Simulation summary

Ir2S3 (#167); r2SCAN+rVV10; density: 9.83 g/cc; crystal binding energy relative to isolated atoms: 5.39 eV/atom [measured: Ir2S3 (Pbcn): cohesive energy = 5.06 eV per atom; Ir2S3 (orthorhombic, Pbcn): density = 10.2 g/cm³ (298 K)]